First-principles data

Cd2MgSe2Te (space group P3m1) was studied in DFT-HSE06, where its m_e* equals 0.14 m_e.
TeAsI (space group P21/m) (+2.4% biaxial strain in the (100) plane) was studied in HLE16 (remark: doubtful), where its m_e* equals 0.47 m_e.
Within DFT-r2SCAN, KInP2S7 (space group C2) (at 1 GPa) is found to have a m_e* of 1.48 m_e.
Li3NbS2Se2 (space group Cmm2) (-0.8% biaxial strain in the (100) plane) was studied in DFT-r2SCAN, where its m_e* equals 1.75 m_e.
Within DFT-PBEsol, Y2ZnSnO6 (space group C2/m) (on the lattice of Y2ZnPtO6) is found to have a m_e* of 0.44 m_e.
Within HSE06+D3, skippenite (Bi2Se2Te) (+1.5% biaxial strain in the (11-20) plane) is found to have a m_e* of 0.15 m_e.
C4H4GaI3N2 (space group P-1) (-2.4% biaxial strain in the (010) plane) was studied in r2SCAN+D4 (remark: doubtful), where its m_e* equals 4.46 m_e.
Within BEEF-vdW, AlGeTaO6 (space group P42nm) (+3% uniaxial strain along [001], other dimensions held) is found to have a m_e* of 0.75 m_e.
Within rVV10, CsTl2TaSe4 (space group I-42m) is found to have a m_e* of 1.19 m_e.
Mg2PbCl6 (space group P-31m) (-1.5% biaxial strain in the (0001) plane) was studied in DFT (LDA), where its m_e* equals 0.82 m_e.
barium orthosilicate (space group P21/m) was studied in DFT-r2SCAN, where its m_e* equals 0.47 m_e.
CdHgZn3Se5 (space group Imm2) (+3% biaxial strain in the (001) plane) was studied in DFT-PBEsol, where its m_e* equals 0.04 m_e.
Within BLYP+D3(BJ), LuInS3 (space group Cmc21) is found to have a m_e* of 0.67 m_e.
Within GLLB-SC, ordered In0.5Al0.5Se (space group I-42d) (at 1 GPa) is found to have a m_e* of 0.36 m_e.
cadmium aluminate (space group P-42m) was studied in DFT-r2SCAN, where its m_e* equals 0.37 m_e.
Within DFT (LDA), hexaiodobenzene (C6I6) (-2.25% biaxial strain in the (001) plane) is found to have a m_e* of 0.67 m_e.